Calculated properties

When intermetallic Ca2RhGa (space group R3m, No. 160) is calculated with r2SCAN+rVV10, the mean Bader charge on calcium atoms is 1.08 e, the mean Bader charge on rhodium atoms is -1.82 e and the mean Bader charge on gallium atoms is -0.33 e.
When intermetallic Ca3Cu2Au9 (space group Immm, No. 71) is calculated with r2SCAN, the mean Bader charge on calcium atoms is 1.49 e, the mean Bader charge on copper atoms is 0.23 e and the mean Bader charge on gold atoms is -0.55 e.
When Al2SbO6 (space group P4_2/mnm, No. 136) is calculated with r2SCAN, the mean Bader charge on aluminum atoms is 2.60 e, the mean Bader charge on antimony atoms is 3.12 e and the mean Bader charge on oxygen atoms is -1.39 e.
We ran r2SCAN on ScIrAl (space group P-62m) and found that its mean Bader charge on scandium atoms is 1.63 e, its mean Bader charge on iridium atoms is -3.34 e and its mean Bader charge on aluminum atoms is 1.71 e.
We ran r2SCAN+rVV10 on CrSe3 (space group P21/m) and found that its mean Bader charge on chromium atoms is 1.21 e and its mean Bader charge on selenium atoms is -0.40 e.
We ran r2SCAN on intermetallic Ba2SrCa6 (space group C2/m, No. 12) and found that its mean Bader charge on barium atoms is 0.55 e and its mean Bader charge on strontium atoms is 0.49 e.
We ran r2SCAN on PdPt4Au (space group P4/mmm) and found that its mean Bader charge on palladium atoms is 0.14 e, its mean Bader charge on platinum atoms is -0.04 e and its mean Bader charge on gold atoms is 0.03 e.
We ran r2SCAN+rVV10 on cesium copper thorium selenide (CsCuThSe3) (space group Cmcm, No. 63) and found that its mean Bader charge on cesium atoms is 0.80 e, its mean Bader charge on copper atoms is 0.32 e, its mean Bader charge on thorium atoms is 2.21 e and its mean Bader charge on selenium atoms is -1.11 e.
When MoRhPd (space group I4mm) is calculated with r2SCAN, the mean Bader charge on molybdenum atoms is 0.77 e, the mean Bader charge on rhodium atoms is -0.38 e and the mean Bader charge on palladium atoms is -0.39 e.
We ran r2SCAN on intermetallic ScTiCu4Al2 (space group I4_1/amd, No. 141) and found that its mean Bader charge on scandium atoms is 1.49 e, its mean Bader charge on titanium atoms is 1.35 e, its mean Bader charge on copper atoms is -1.23 e and its mean Bader charge on aluminum atoms is 1.04 e.
We ran r2SCAN+U on SrCo2F6 (space group P-31m) and found that its mean Bader charge on strontium atoms is 1.75 e, its mean Bader charge on cobalt atoms is 1.54 e and its mean Bader charge on fluorine atoms is -0.81 e.
When intermetallic La2Zn2Al3 (space group C2/m, No. 12) is calculated with r2SCAN, the mean Bader charge on lanthanum atoms is 1.25 e, the mean Bader charge on zinc atoms is -0.99 e and the mean Bader charge on aluminum atoms is -0.17 e.
We ran r2SCAN on intermetallic CaMgIr4 (space group F-43m, No. 216) and found that its mean Bader charge on calcium atoms is 1.37 e, its mean Bader charge on magnesium atoms is 1.65 e and its mean Bader charge on iridium atoms is -0.76 e.
We ran r2SCAN on strontium platinum arsenide (SrPtAs2) (space group P2/m, No. 10) and found that its mean Bader charge on strontium atoms is 1.45 e, its mean Bader charge on platinum atoms is -0.67 e and its mean Bader charge on arsenic atoms is -0.39 e.
We ran r2SCAN on intermetallic Yb2Pb (space group P6_3/mmc, No. 194) and found that its mean Bader charge on ytterbium atoms is 1.08 e and its mean Bader charge on lead atoms is -2.17 e.
When KEu(NH2)3 (space group P2_1/c, No. 14) is calculated with r2SCAN, the mean Bader charge on potassium atoms is 0.82 e, the mean Bader charge on europium atoms is 1.61 e, the mean Bader charge on nitrogen atoms is -1.39 e and the mean Bader charge on hydrogen atoms is 0.29 e.
When TlCuMnTe2Se (space group P21/m) is calculated with r2SCAN+rVV10, the mean Bader charge on thallium atoms is 0.51 e, the mean Bader charge on copper atoms is 0.19 e, the mean Bader charge on manganese atoms is 1.04 e, the mean Bader charge on tellurium atoms is -0.48 e and the mean Bader charge on selenium atoms is -0.79 e.
When SrNi2Si2 (space group Fddd) is calculated with r2SCAN, the mean Bader charge on strontium atoms is 1.39 e, the mean Bader charge on nickel atoms is -0.70 e and the mean Bader charge on silicon atoms is 0.00 e.
When KPb2LaCl8 (space group Pmmm) is calculated with r2SCAN+rVV10, the mean Bader charge on potassium atoms is 0.86 e, the mean Bader charge on lead atoms is 1.38 e, the mean Bader charge on lanthanum atoms is 2.15 e and the mean Bader charge on chlorine atoms is -0.72 e.
We ran r2SCAN on MgAg4Al2 (space group R-3m) and found that its mean Bader charge on magnesium atoms is 1.60 e, its mean Bader charge on silver atoms is -0.92 e and its mean Bader charge on aluminum atoms is 1.03 e.
When D019 Ti3Ga (space group P6_3/mmc, No. 194) is calculated with r2SCAN, the mean Bader charge on titanium atoms is 0.56 e and the mean Bader charge on gallium atoms is -1.69 e.
When scandium iron cobalt boride (Sc2Fe5CoB2) (space group P4/mbm, No. 127) is calculated with r2SCAN, the mean Bader charge on scandium atoms is 1.49 e, the mean Bader charge on iron atoms is -0.11 e, the mean Bader charge on cobalt atoms is -0.44 e and the mean Bader charge on boron atoms is -0.98 e.
We ran r2SCAN on intermetallic Mg5InGa6 (space group Immm, No. 71) and found that its mean Bader charge on magnesium atoms is 1.52 e, its mean Bader charge on indium atoms is -0.39 e and its mean Bader charge on gallium atoms is -1.20 e.
When niobium vanadium nitride (NbV4N2) (space group C2/m, No. 12) is calculated with r2SCAN, the mean Bader charge on niobium atoms is -0.03 e, the mean Bader charge on vanadium atoms is 0.87 e and the mean Bader charge on nitrogen atoms is -1.72 e.